DFT results

Ce3Cr2N6 [I4/mmm, no. 139] by r²SCAN → elongation of the Wulff shape 1.09, flatness of the Wulff construction 1, fraction of the Wulff shape covered by the predominant {hkl} family 28 %, area-averaged γ of the equilibrium crystal shape (ECS) 1.35 J/m², energy of formation of a 5 nm nanocrystal -1.211 eV atom⁻¹, sphericity of the Wulff shape 0.97
Si3Ti3V2 [P6_3/mcm, no. 193] by r²SCAN → calculated VBM–CBM gap 0.00 eV
AsGe4Te5 [Immm, no. 71] by r2SCAN+rVV10 → compression modulus 57 GPa
AgCl8Hg3 [P-1, no. 2] by r2SCAN+rVV10 → shear modulus 8 GPa, tensile modulus 21 GPa
Fe31Pd32Si [I4/mmm, no. 139] by r²SCAN → maximum atomic magnetic moment μ_max 3.32 μB, saturation magnetisation μ_0M_s 1.45 T, magnitude of the spin polarisation P at the Fermi energy 57 %, ferromagnetic stabilization energy relative to the lowest competing magnetic order 26 meV per magnetic atom
PbNi6Mn2Te3O18 [P63/m] by r2SCAN+U → calculated minimum direct band gap 2.68 eV, calculated Eg (with SOC) 2.66 eV
Ag5Pd6Sb [Immm, no. 71] by r²SCAN → compression modulus 133 GPa
ordered Sc2Te2.5S0.5 [C2/m, no. 12] by r2SCAN+rVV10 → shear modulus 26 GPa, tensile modulus 65 GPa
Sn3Te [P4/mmm, no. 123], (210) face by r2SCAN+rVV10 → work function 4.17 eV
Cu3LaY [Cmcm, no. 63] by r²SCAN → mass density 6.60 g/cm^3, decomposition energy (negative if stable) 13 meV/atom, E_coh 4.15 eV atom⁻¹, total density of states (TDOS) at EF 0.70 per eV per atom
MgNdO6SrTa [Pc, no. 7] by r²SCAN (remark: 4f moments left out) → net magnetic moment μ 0.00 μ_B/atom
Ba2O32Ta15 [R-3, no. 148] by r2SCAN, with faces that a learned potential relaxed and DFT didn't → formation energy of a 5 nm nanoparticle from MLIP-relaxed slabs (no DFT relaxation) -2.861 eV atom⁻¹
weberite-type Ag2CrF7Ni by r2SCAN+U → ΔHf -2.19 eV atom⁻¹
CeO6Sr2Ta [C2/m, no. 12] by r2SCAN+rVV10 → average volume per atom 14.8 Å³ per atom
CuNiSb2 [P-3m1, no. 164], (10-10) face by the study of adsorption in BEEF-vdW (on RPBE's structures) → standard deviation σ_BEEF of the binding energy of adsorbed OH 0.13 eV, BEEF-vdW ensemble spread of the Cl* binding energy 0.13 eV, BEEF-vdW ensemble uncertainty in the adsorption energy difference between Cl and OH 0.05 eV
BeCu2GeTe4 [I-4, no. 82] by HSE06 → calculated minimum direct band gap 1.03 eV, calculated Eg (with SOC) 0.47 eV